Computed values

r2SCAN run on PdInGe [F-43m] finished: ε′(633 nm) = 4.6, imaginary part of the dielectric function at 633 nm = 22
r2SCAN run on Li2AgAl2 [R-3m] finished: ε′(633 nm) = 5.0, imaginary part of the dielectric function at 633 nm = 26
r2SCAN run on AgBiTeO6 [P-31c] finished: ε′(633 nm) = 3.1, imaginary part of the dielectric function at 633 nm = 1.5
r2SCAN run on Sc2AlB6 [Pbam] finished: ε′(633 nm) = 4.0, imaginary part of the dielectric function at 633 nm = 10
r2SCAN run on V6WGe [Amm2] finished: ε′(633 nm) = 1.2, imaginary part of the dielectric function at 633 nm = 24
r2SCAN run on Nb2VW2Mo4 [C2/m] finished: ε′(633 nm) = -3.2, imaginary part of the dielectric function at 633 nm = 27
r²SCAN+rVV10 run on Ba3Pd2Sb4 [C2/m] finished: ε′(633 nm) = 5.1, imaginary part of the dielectric function at 633 nm = 14
r2SCAN run on Y2Ir5InB2 [P4/mbm] finished: ε′(633 nm) = 6.7, imaginary part of the dielectric function at 633 nm = 22
r2SCAN run on La2PdAu [Pmc21] finished: ε′(633 nm) = -2.0, imaginary part of the dielectric function at 633 nm = 15
r2SCAN run on Sm2Al3Ge4 [Cmce] finished: ε′(633 nm) = 1.4, imaginary part of the dielectric function at 633 nm = 35
r2SCAN run on Hf3NbB4 [Amm2] finished: ε′(633 nm) = 6.2, imaginary part of the dielectric function at 633 nm = 19
r2SCAN run on ordered Au3In0.5Ga0.5 [P4/mmm] finished: ε′(633 nm) = -15, imaginary part of the dielectric function at 633 nm = 12